Task: estimate the r²SCAN on HSE06 geometries result for a Zr$_{Al}$ center in alpha-aluminium oxide (charge 0, spin 1/2, about C1 symmetry, nucleus: Al with 6 O at 1.80 to 2.00 Å, 3.25 Å from the atom with the most spin) (remark: the isotropic part lacks core polarization).
Answer: isotropic ²⁷Al hyperfine coupling a 16.5 MHz and axial ²⁷Al hyperfine coupling b (A∥ = a + 2b) 0.86 MHz

Task: estimate the ωB97M-V//ωB97X-D3(BJ) result for gaseous CuCp(OH2) (name: aqua(cyclopentadienyl)copper) (remark: not checked against measurements).
Answer: vertical ionization energy 6.99 eV, adiabatic ionization energy (the cation is rearranged) 6.83 eV, vertical electron affinity 0.12 eV, adiabatic electron affinity (the anion is in loosely held pieces) 0.26 eV and anion vertical detachment energy (the anion is in loosely held pieces) 1.46 eV

Q: What does B2GP-PLYP-D3(BJ)//ωB97X-D3(BJ) give for the gas-phase dissociative ionization e⁻ + Ta(NtBu)(OH)2 → Ta(NtBu)(OH)⁺ + OH + 2 e⁻ (remark: not checked against measurements)?
A: The thermochemical threshold energy at 0 K is 11.99 eV.

Q: What does ωB97M-V/C-PCM//B3LYP-D4 give for attack by HF$_2$⁻(aq) on the SiON model cluster Si(OSiH$_3$)$_2$(NH$_2$)-NHSiH$_3$ with rupture of the Si–N bond (with 3 extra explicit water molecules and 1 M etchant, via an associative route) (remark: this method missed its lab check; probably overstates the barrier, as another protonated group would leave first; ωB97M-V's Si-N barriers are far below those from measured etch rates)?
A: The Gibbs energy barrier at 25 °C (largest rise from the reactants or any minimum reached first) is 56.2 kJ/mol and the log10 of the Eyring rate per bond in s⁻¹ (25 °C, 1 mol/L of etchant) is 2.9.

Q: What does PBE0-D3(BJ)//ωB97X-D3(BJ) give for the gas-phase dissociative ionization e⁻ + Ru(EtCp)2 → Ru(EtCp) + EtCp⁺ + 2 e⁻ (remark: not checked against measurements; a ground state's spin is unsure)?
A: The thermochemical threshold energy at 0 K is 13.67 eV.

Q: What does r²SCAN+rVV10 give for AlN with dual cation substitution by Zn (12.5%) and Hf (12.5%) in the layered-hexagonal (h-BN-type) phase, layers held planar (zero external stress, random alloy modelled by one Al$_{36}$Zn$_6$Hf$_6$N$_{48}$ SQS)?
A: The effective coordination number of N is 4.4 and the mean bond length of N is 1.977 Å.

Task: estimate the r2SCAN meta-GGA result for interstitial Y in Al2Y (space group Fd-3m) (remark: this method missed its lab check on diffusion in compounds; its lowest form is Y on Al's site plus Al interstitial; a lower path may exist).
Answer: migration barrier 1.53 eV, activation energy of diffusion, formation plus migration (stoichiometric crystal at 300 °C) 6.63 eV and migration barrier counted from the lowest metastable state on its path 0.21 eV

Task: estimate the DFT (PBEsol) result for copper germanium sulphide (Cu$_2$GeS$_3$) (space group Imm2) (r²SCAN meta-GGA geometry, axes labelled b, c, a from longest to shortest) (remark: its Fermi surface is small, so slight doping could change this greatly; it has a gap, or nearly one, in some functional, so may be no metal).
Answer: ballistic conductance per area (across the (001) plane) 0.0288 ×10¹⁵ S/m², ballistic conductance per area (across the (100) plane) 0.0594 ×10¹⁵ S/m², ballistic conductance per area (across the (010) plane) 0.0196 ×10¹⁵ S/m², ballistic conductance per area (across the (110) plane) 0.0570 ×10¹⁵ S/m², ballistic conductance per area (across the (101) plane) 0.0513 ×10¹⁵ S/m² and ballistic conductance per area (across the (011) plane) 0.0279 ×10¹⁵ S/m²

Task: estimate the LAK ΔSCF on r²SCAN geometries result for an O atom (of a hydroxyl; neighbours Zn at 1.99 Å (which has 4 O), Zn at 2.19 Å (5 O), In at 2.28 Å (6 O); H at 0.969 Å; 0.97 Å from the defect) at interstitial H (charge -1; as a hydroxyl; nearest metals Zn at 2.4 Å, Zn at 2.5 Å, In at 2.7 Å, Zn at 2.8 Å and Zn at 3.3 Å) in a-In–Ga–Zn–O with cation ratio In:Ga:Zn = 1:1:2 (remark: a learned potential made the glass; metals trap two of the electrons, and in HSE06 such forms are almost never as stable as charge +1; includes a lasting rearrangement of the glass; without the cell's charged background, about 0.2 eV higher per unit of positive charge).
Answer: core-level O 1s binding-energy shift (relative to its element's mean in the defect-free film) 1.85 eV

Task: estimate the ωB97M-V/SMD//B3LYP-D4 with no outer waters result for [Cu(NO$_2$)(H$_2$O)$_5$]⁺ in aqueous solution (octahedral, doublet, ligand bound by 1 N; ligand, in any protonation state: nitrite).
Answer: Wiberg bond order from Cu to the ligand's N 0.30, lowest Wiberg bond order from Cu to water 0.07 and highest Wiberg bond order from Cu to water 0.15

Q: What does TASK give for N replacing O near the interface of an amorphous Al$_2$O$_3$ layer on amorphous InGaZnO$_4$ (0.2 angstroms inside the InGaZnO$_4$ (amorphous) from interface 1) (remark: one site in one model; includes a wider rearrangement of the stack; the same calculation in HSE06 missed its lab check)?
A: The transition level above valence band of amorphous InGaZnO4 (+4/+2) is 1.05 eV, the transition level above valence band of amorphous InGaZnO4 (+2/0) is 1.11 eV and the transition level above valence band of amorphous InGaZnO4 (+2/-1) is 1.16 eV.

Q: What does r2SCAN meta-GGA give for tungsten interstitial in amorphous Ti$_{42}$C$_{17}$N$_{41}$ (geometry-optimized from the largest cavities, site average) (remark: not checked against measurements; a learned potential made the glass; the glass settled further at some sites)?
A: The solution energy (against bulk W) is 1.05 eV.

Task: estimate the harmonic transition-state theory on rev-vdW-DF2 result for the bond scission of adsorbed SiHCl$_3$ that gives SiCl$_3$* and H* on molybdenum (110) (remark: this method missed its lab check on barriers; it probably has a faster way to split; the saddle is mainly another motion than the bond's breaking).
Answer: log10 of the forward rate constant in s⁻¹ (200 °C) 10.8, log10 of the forward rate constant in s⁻¹ (300 °C) 11.1, log10 of the forward rate constant in s⁻¹ (400 °C) 11.3, log10 of the backward rate constant in s⁻¹ (300 °C, per site at unit coverages) -7.8 and log10 of the reaction probability per collision from the gas (300 °C) -0.4

Task: estimate the harmonic transition-state theory on rev-vdW-DF2 result for the reaction cyclo[C(CCH3)CHCHCHCH]* → cyclo[C(CCH3)CCHCHCH]* + H* on Si-terminated CoSi2(111) (remark: this method missed its lab check on barriers).
Answer: log10 of the forward rate constant in s⁻¹ (200 °C) 9.2, log10 of the forward rate constant in s⁻¹ (300 °C) 9.9, log10 of the forward rate constant in s⁻¹ (400 °C) 10.5 and log10 of the backward rate constant in s⁻¹ (300 °C, per site at unit coverages) 8.5

Q: What does LAK on r²SCAN geometries give for a Ga atom (bonded to 4 O; 3.10 Å from the defect) at an O vacancy (charge +2; the missing O was bonded to 1 In, 1 Ga and 1 Zn; nearest metals Zn at 2.0 Å, Ga at 2.3 Å, In at 2.5 Å, Ga at 3.1 Å and Ga at 3.3 Å) in non-crystalline InGaZnO$_4$ (remark: such values missed their lab check; a learned potential made the glass; the sign means little, as η is near 1)?
A: The quadrupole coupling C_Q of ⁷¹Ga is 14.3 MHz.

Q: What does r²SCAN-D4//ωB97X-D3(BJ) give for the gas-phase dissociation Ru(allyl)(CO) → Ru(allyl) + CO (remark: not checked against measurements)?
A: The bond dissociation energy at 0 K is 2.55 eV.

Task: estimate the HSE06 on r²SCAN geometries result for lanthanum interstitial in amorphous La$_2$O$_3$ (charge +3, Fermi level at the gap centre, ⟨lowest-energy site⟩ averaged over the simulation cells) (remark: not checked against measurements; a learned potential made the glass; the glass settled further in some cells).
Answer: solution energy (against a free La atom) -9.93 eV

Task: estimate the LAK with a full core hole on r²SCAN geometries result for an O atom (neighbours Zn at 2.01 Å (which has 4 O), In at 2.11 Å (5 O), In at 2.17 Å (7 O), In at 2.30 Å (6 O); 2.51 Å from the defect) at an O vacancy (charge +2; the missing O was bonded to 2 In and 1 Zn; nearest metals Zn at 2.0 Å, In at 2.4 Å, In at 2.5 Å, In at 3.4 Å and In at 3.5 Å) in a-In–Ga–Zn–O with cation ratio In:Ga:Zn = 5:1:3 (broadened by 1 eV, energy scale aligned to the experimental peak of ZnO) (remark: such values missed their lab check; a learned potential made the glass).
Answer: onset of the O K-edge absorption (where the cross-section reaches 0.25 Mb) 531.49 eV, centroid of the O K-edge absorption (over 528 to 548 eV) 538.11 eV, peak energy of the O K-edge absorption (1st of 3 peaks) 534.0 eV, peak energy of the O K-edge absorption (2nd of 3 peaks) 539.4 eV and peak energy of the O K-edge absorption (3rd of 3 peaks) 545.2 eV

Task: estimate the PBE0-D3(BJ)//ωB97X-D3(BJ) result for dissociative electron attachment to gas-phase Sr(allyl) yielding allyl⁻ and Sr (remark: not checked against measurements).
Answer: thermochemical threshold energy at 0 K 1.23 eV

Q: What does DFT-LDA give for monoclinic (P21/c) Hf0.5Zr0.5O2 with La on 6.25% of the cation sites and compensating vacancies on 1.56% of the O sites (clamped to the polar phase's (111) plane at +1% biaxial strain, in its own lowest orientation, one quasi-random Hf15Zr15La2O63 cell) (remark: not checked against measurements)?
A: The shortest edge of the pseudocubic cell is 4.921 Å, the middle edge of the pseudocubic cell is 5.063 Å and the longest edge of the pseudocubic cell is 5.279 Å.

Task: estimate the DD-r²SCAN result for a C$_{i}$ center in beta-gallia (space group C2/m) (most stable geometry for each charge state) (remark: not checked against measurements).
Answer: relaxation volume (charge +4, Fermi level at the valence band top) 13.6 Å³, relaxation volume (charge +4, Fermi level at the conduction band bottom) 42.3 Å³, slope of the formation energy with tensile biaxial strain in the (001) plane (charge +4, Fermi level at the valence band top) -100 meV/% and slope of the formation energy with tensile strain under uniaxial stress along [100] (charge +4, Fermi level at the valence band top) 62 meV/%

Task: estimate the optB88-vdW//rev-vdW-DF2 result for the (10-11) surface of Ti5Si3 (space group P63/mcm) (outer planes as cut: Si/Ti/TiSi/Ti at depths of 0.0/0.1/0.4/0.8 Å) (remark: not checked against measurements).
Answer: surface energy (at mid-range chemical potentials) 2.37 J/m²

Q: What does r²SCAN+rVV10 give for the reaction Si-F + H2O → Si-OH + HF of one molecule with one Si-F bond in fluorine-doped silicate glass (SiOF) with 7 at% F (Si$_{36}$F$_8$O$_{68}$ supercell) (one site selected for low TS energy, d(Si–F) = 1.59 Å, attacked Si with 1 F and 3 O neighbors, leaving F with 1 Si) (remark: this method missed its lab check on reaction energies; the glass is a bond-switching model)?
A: The reaction energy (from the free gas and the empty glass, with the by-product removed to the gas, negative if favourable) is 0.29 eV.

Q: What does harmonic transition-state theory on r²SCAN+rVV10//rev-vdW-DF2 give for the reaction TiCl4* + Si* → TiCl3* + SiCl* on Si-terminated TiSi(210) (axes b < c < a) (remark: the same calculation in rev-vdW-DF2 missed its lab check on barriers; a lower minimum lies just before the saddle)?
A: The log10 of the forward rate constant in s⁻¹ (200 °C, per site at unit coverages) is 2.7, the log10 of the forward rate constant in s⁻¹ (300 °C, per site at unit coverages) is 4.4 and the log10 of the forward rate constant in s⁻¹ (400 °C, per site at unit coverages) is 5.6.

Q: What does PBE0-D3(BJ)//ωB97X-D3(BJ) give for the gas-phase ion-pair formation e⁻ + Fe(CO)3(CNMe) → Fe(CO)2(CNMe)⁻ + CO⁺ + e⁻ (CNMe: methyl isocyanide) (remark: not checked against measurements; the double hybrid and the other functionals disagree; a ground state's spin is unsure)?
A: The thermochemical threshold energy at 0 K is 14.22 eV.

Task: estimate the PBE0-D3(BJ)//ωB97X-D3(BJ) result for the gas-phase dissociative ionization e⁻ + Ru(tBu-dad) → Ru⁺ + tBu-dad + 2 e⁻ (tBu-dad: 1,4-di-tert-butyl-1,4-diazabutadiene) (remark: not checked against measurements; a ground state's spin is unsure; an atom's spin-orbit lowering may be too small).
Answer: thermochemical threshold energy at 0 K 9.70 eV

Task: estimate the r2SCAN meta-GGA result for the H$_{i}$–C$_{O}$ center in monoclinic hafnium dioxide (space group P2$_1$/c) (on O bonded to 4 Hf at 2.20 Å on average, magnetization 1 μB per cell at charge 0 and 0 μB per cell at charge -1, not the lowest-energy form at charge 0) (remark: one charge is never the lowest (negative U); the host also self-traps holes; from an extrapolated curve; such barriers missed their lab check, and real ones can be far lower).
Answer: classical capture barrier from the configuration-coordinate curves (hole capture at charge -1) 0.29 eV

Task: estimate the scalar-relativistic r²SCAN result for an isolated pair of neutral Se and Cd atoms (lowest electronic state found, the interaction energy over the bare nuclei's repulsion) (remark: not checked against measurements).
Answer: screening function (0.3 Å apart) 0.126, screening function (0.35 Å apart) 0.0993, screening function (0.4 Å apart) 0.0803, screening function (0.45 Å apart) 0.0640, screening function (0.5 Å apart) 0.0508 and screening function (0.6 Å apart) 0.0337

Task: estimate the r2SCAN meta-GGA result for the Mg$_{Zn}$–Al$_{Zn}$ center in zinc monoxide (ZnO) (charge +1, atom: O with 1 Al at 1.79 Å, 1 Mg at 2.01 Å and 2 Zn at 2.05 Å, 1.8 Å from the defect).
Answer: Bader charge of O (ground state) -1.51 e and change in the Bader charge of O (from the perfect crystal) -0.24 e

Task: estimate the r²SCAN+rVV10 result for Ag_5 cluster on the bare WC(0001) surface with W as the outermost layer (adsorption only, no surface reaction) (remark: this method missed its lab check).
Answer: energy of the heaped or upright form less the flat-lying form 0.66 eV

Task: estimate the r²SCAN with HSE06 band edges result for a Pt$_{i}$ center in bixbyite indium sesquioxide (dopant-favourable growth limit, μ_Pt − μ_Pt(elemental) = 0 eV) (remark: a lower state may be missing; an unsure finite-size correction; not checked against measurements).
Answer: formation energy with Fermi level at valence band top (charge +4) -2.66 eV and formation energy with Fermi level at valence band top (charge +3) -1.35 eV

Task: estimate the optB88-vdW//rev-vdW-DF2 result for an adsorbed layer of SiF on Si-terminated TaSi$_2$(10$\bar{1}$2) (surface cell area 1.53 nm²) (remark: not checked against measurements; the surface itself rearranges; lies above a mixture of thinner and denser layers in rev-vdW-DF2).
Answer: mean formation energy per adsorbate (5.9 per nm², against HF(g), SiH4(g) and H2(g)) -1.53 eV